According to rev-vdW-DF2//r²SCAN+rVV10, the reaction S-H* + SiMe3(NMe2) → S-SiMe3* + HNMe2 (first ligand exchange) on zinc-blende-structure ZnS(110) with one H₂S on each top Zn, two intact for every one split into SH and H (1.22 nm² surface cell) (remark: r2SCAN+rVV10 missed its lab check on barriers; a barrierless path may exist; a higher saddle may lie on the way; a lower path may exist; the reference surface relaxed to a lower form; the saddle covers only a later part of the step; the saddle covers only part of the step) has a reverse barrier (from the adsorbed products) of 0.96 eV.
According to HSE06-D3(BJ)//r²SCAN+rVV10, the etch step (*O)SnF3 + HF(g) + H2O(g) → *OH + H2O(g) + SnF4(g) (HF breaking the last Sn-O back bond, with H2O as the proton's relay; once the site has reacted with 2 HF; Sn in place of the reacting Si atom; the site also has a dative bond to *OH) on α-cristobalite SiO2(101) with 4.9 single silanols per nm² (1.63 nm² cell) (remark: r2SCAN+rVV10 missed its lab check on barriers; a barrierless path may exist; a higher saddle may lie on the way; other bonds change too; the saddle covers only a later part of the step; the saddle covers only part of the step) has a reverse barrier (from the adsorbed products) of 0.69 eV.
According to RPBE//r²SCAN+rVV10, the reaction Ti(NMe2)4 → Ti(NMe2)3* + NMe2* (dissociative adsorption) on clean Ti(0001) (1.19 nm² surface cell) (remark: r2SCAN+rVV10 missed its lab check on barriers; a higher saddle may lie on the way; its electronic state is in doubt; r2SCAN+rVV10's magnetism here may be an artefact; the saddle covers only a later part of the step; the saddle covers only part of the step) has a reverse barrier of 0.15 eV.
According to HSE06-D3(BJ)//r²SCAN+rVV10, the etch step (*Si)3SiBr + Cl(g) → Si-Cl-Si, with the radical bridging the two atoms whose bond has parted (Cl• breaking the Si-Si back bond) on Si(111) with one Br bonded to every outermost Si atom (1.15 nm² surface cell) (remark: this method missed its lab check on barriers; a higher saddle may lie on the way; a lower path may exist; any barrier to the etchant's arrival is left out; semilocal DFT tends to lower or remove radicals' barriers; the saddle covers only a later part of the step; the saddle covers only part of the step) has a reverse barrier (from an intermediate) of 0.20 eV.
At the HSE06-D3(BJ)//r²SCAN+rVV10 level, the reaction H* + H* → H2(g) (recombinative desorption) at two neighbouring top atoms (Ga-H and Ga-H) on H-covered GaN(0001), with one Mg atom in the nearest like top site that isn't bonded to the site (3/4 ML H, 1.05 nm² supercell) (remark: r2SCAN+rVV10 missed its lab check on barriers; a higher saddle may lie on the way; other bonds change too; the saddle covers only a later part of the step; the saddle covers only part of the step; the surface rearranged as it relaxed) shows a reverse barrier (from the adsorbed products) of 0.92 eV.
At the r²SCAN+rVV10 level, a non-defective Si-O bond near the SiO₂-on-Al₀.₂₅Ga₀.₇₅N interface (polar faces) (1.4 Å into the amorphous SiO2 from interface 2, the N face, (000-1), of Al0.25Ga0.75N against SiO2, total charge 0, reaction: Si-O + H2 → Si-H + H-O) (remark: one path at one site in one model; the bonds that change differ from those named; the products have a lower arrangement; not checked against measurements) shows a reverse barrier of 1.12 eV.
At the RPBE//r²SCAN+rVV10 level, the etch step *PH2 + *PH → *P + PH3(g) (PH3 forming from PH2 and a neighbouring PH; once the site has reacted with 3 HF) on clean GaP(110) (1.25 nm² surface cell) (remark: not checked against measurements; the initial surface may have a lower form; the product's form varies between like surfaces) shows a reverse barrier (from the adsorbed products) of 0.34 eV.
At the ωB97M-V//r²SCAN+rVV10 level, the etch step *ZrBr + HBr(g) → *ZrBr-Br + H (on 1 O), where Br is shared with Zr (HBr splitting its H-Br bond; once the site has reacted with 1 HBr) on bare monoclinic ZrO2(-111) (1.33 nm² cell) (remark: not checked against measurements; a barrierless path may exist; a higher saddle may lie on the way; other bonds change too; the product isn't quite the equation's; the saddle covers only a later part of the step; the saddle covers only part of the step) shows a reverse barrier of 0.78 eV.
According to DFT-HSE06, a C dangling bond (backed by three C, a C on a Si site of the top layer) near the interface of SiO2 on the polar faces of 4H-SiC (model 4) (0.9 Å into the 4H-SiC from interface 1, the Si face, (0001), of 4H-SiC against SiO2, total charge -1, reaction: C-H → bare C + H in a nearby bond) (remark: one path at one site in one model; the bonds that change differ from those named; the products have a lower arrangement; this method missed its lab check) has a reverse barrier of 1.29 eV.
According to r²SCAN+rVV10, the reaction SiH4(g) + Cl* → SiH3* + HCl(g) (exchange with a surface group; the two bonds swap partners) at a surface Ge atom next to Si on Cl-covered Si(001)-2×1 (2.36 nm² cell) (remark: not checked against measurements; a higher saddle may lie on the way; other bonds change too; the saddle covers only a later part of the step; the saddle covers only part of the step) has a reverse barrier (from the adsorbed products) of 1.13 eV.
At the DFT-r2SCAN level, an As_2O≡Ga• centre near the interface of Al₂O₃ on cation-terminated In₀.₅Ga₀.₅As(001) (0.5 Å into the In0.5Ga0.5As from interface 2, the lower cation-terminated (001) face of In0.5Ga0.5As against Al2O3, total charge 0, reaction: Ga• + H2S → Ga-SH + H) (remark: one path at one site in one model; the released atom ends up bonded, not free; the end is hardly a minimum; not checked against measurements) shows a reverse barrier of 0.03 eV and a reaction energy (final less initial state) of 0.88 eV.
According to RPBE//r²SCAN+rVV10, the reaction Mg(C5H5)2(g) + NH2* → NH(MgC5H5)* + C5H6(g) (exchange with a surface group; the two bonds swap partners) at a surface Ga atom on otherwise H-covered GaN(0001) (H on three top atoms in four, a neighbouring Ga bears H, 1.05 nm² cell) (remark: not checked against measurements; the surface rearranged as it relaxed) has a reverse barrier (largest rise from a minimum to a saddle) of 1.10 eV.
At the DFT-HSE06 level, a Si dangling bond (backed by two Si and one Ge, a centre of the Pb family) near the interface of SiO₂/Si₀.₅Ge₀.₅(001) interface with the Si₀.₅Ge₀.₅ strained to Si (0.9 Å into the Si0.5Ge0.5 from interface 1, total charge 0, reaction: Si-H + H′2 → Si-H′ + HH′) (remark: one path at one site in one model; the products have a lower arrangement; this method missed its lab check) shows a reverse barrier of 2.40 eV and a reaction energy (final less initial state) of 0.10 eV.
At the rev-vdW-DF2//r²SCAN+rVV10 level, the reaction C(CH3)3* → H* + CH2C(CH3)2(g) (β-hydride elimination; the group's β H atom goes to the In atom that bore the alkyl) at two bonded surface atoms (In-C(CH3)3 and bare P) on otherwise clean InP(111)A-2×2 (1.80 nm² cell) (remark: not checked against measurements; its electronic state is in doubt; the saddle covers only part of the step) shows a reverse barrier (from the adsorbed products) of 0.71 eV.
According to r²SCAN+rVV10, the etch step *InBr2 + Br2(g) → *InBr2-Br + Br (on 1 As), where Br is shared with In (Br2 splitting its Br-Br bond; once the site has reacted with 2 Br2) on pristine InAs(110) surface (1.57 nm² surface cell) (remark: not checked against measurements; a higher saddle may lie on the way; a lower path may exist; the saddle covers only a later part of the step; the saddle covers only part of the step; the saddle may be that of another motion) has a reverse barrier (from an intermediate) of 1.77 eV.
At the r²SCAN+rVV10 level, the ligand transfer O* + PF5 → O-PF4* + F*, which hands F to a top Mg atom (originally bonded to 5 O) on pristine MgO(100) surface (1.41 nm² surface cell) (remark: not checked against measurements; a higher saddle may lie on the way; a lower path may exist; includes a rearrangement of the surface; the saddle covers only part of the step; the saddle may be that of another motion) shows a reverse barrier of 0.24 eV.
According to HSE06-D3(BJ)//r²SCAN+rVV10, the ligand transfer Cl* + Htfac → tfac* + HCl (tfac = trifluoroacetylacetonate), which hands tfac to a top Hf atom (originally bonded to 4 O and 3 Cl) on chlorinated monoclinic HfO2(-111), with 9.2 Cl per nm² (1.31 nm² cell) (remark: r2SCAN+rVV10 missed its lab check on barriers; a far lower form of the product probably exists; a higher saddle may lie on the way; a lower path may exist; includes the strain of a crowded layer) has a reverse barrier (from the adsorbed products) of 0.75 eV.
At the LC-ωPBE level, a germanium dangling bond with three silicon neighbors near the interface between SiO₂ and relaxed Si₀.₇₅Ge₀.₂₅(001) (0.5 Å into the Si0.75Ge0.25 from interface 2, total charge 0, reaction: Ge• + H2O → Ge-OH + H) (remark: one path at one site in one model; the released atom ends up bonded, not free; the products have a lower arrangement; not checked against measurements) shows a reverse barrier of 0.69 eV and a reaction energy (final less initial state) of 1.39 eV.
At the DFT-r2SCAN level, an N dangling bond (backed by two Si) near the interface of Si₂N₂O on Si(001) (4.7 Å into the amorphous Si2N2O from interface 2, total charge 0, reaction: N• + H2 → N-H + H) (remark: one path at one site in one model; the released atom ends up bonded, not free; not checked against measurements) shows a reverse barrier of 1.02 eV.